Simulation summary

* Al2Ti (space group Cmmm, #65), -2.4% uniaxial deformation along [100]: PET-OMat-S (machine-learned potential) energy relative to the unstrained cell 3.941 meV/atom, uniaxial stress, positive in tension -3.352 GPa
* C7GePb8 (space group P3m1, #156): LDA (remark: doubtful: it includes the strain energy of another functional's geometry) energy of formation 1.40 eV per atom
* B3 AlP: RPBE+D4 mean electronic relative permittivity 7.926, long-wavelength refractive index (mean over directions) 2.815, birefringence (extraordinary less ordinary index) 0.000 [measured: electronic permittivity 7.5 (300 K), refractive index 3.1 (sphalerite, 298 K, far infrared, below TO phonon (static))]
* AlGaP2 (space group R3m, #160), +3.6% shear deformation between [0001] and [1-100]: PBEsol lowest optical phonon at the zone centre (negative if imaginary) 76.44 cm⁻¹
* Cd3SeTe2 (space group C2, #5), under biaxial strain of +1.5% in the (001) plane: PBEsol density of states within about 0.2 eV of the Fermi level 0.022 states/eV per atom, energy relative to the unstrained cell 2.221 meV/atom, mean in-plane stress, positive in tension 0.818 GPa
* AlLa2O6Sc (space group P4/mmm, #123): LAK hole mass (harmonic mean over directions) 0.776 m_e
* O3SnZn (space group C2/m, #12), +1.5% shear deformation between [100] and [010]: PBE mean distance to the nearest neighbour 1.988 Å, shortest distance from Sn to its first shell of neighbours 2.003 Å, longest distance from Sn to its first shell of neighbours 2.230 Å
* rock-salt CaSe (space group Fm-3m): PET-OMAD-S (machine-learned potential) volume 25.3 Å³ per atom
* NiO (space group R-3m, #166): r2SCAN largest spin moment on one atom 1.572 μB [measured: ordered moment 2 μB (rhombohedral, for Ni, neutron diffraction)]
* O2Ti (space group P4_2/nmc, #137), lattice parameters set to HfO2 values: GW (G0W0@PBE) theoretical smallest direct gap 3.199 eV [measured: unstrained O2Ti (anatase, I41/amd): smallest direct gap 3.5 eV]
* SeTeZn2 (space group P3m1, #156): LDA energy of formation -0.50 eV per atom
* AsGa2P3Sb2 (space group Pm, #6): PBEsol lowest optical phonon at the zone centre (negative if imaginary) 42.49 cm⁻¹
* AsBInP (space group Pmm2, #25): PBE density of states within about 0.2 eV of the Fermi level 0.258 states/eV per atom, shear modulus (Hill average) 43.86 GPa, Young's modulus (Hill average) 111.2 GPa
* zircon-type BNbO4: PBEsol static permittivity 16.8
* ThHg2 (space group P63/mmc), -2.4% biaxial strain in the (10-10) plane: MACE-MPA-0 (machine-learned potential) energy relative to the unstrained cell 10.58 meV/atom, mean in-plane stress, positive in tension -2.821 GPa
* Hf3O8Zr (space group P-42m, #111): r2SCAN mean electron mass 0.94 electron masses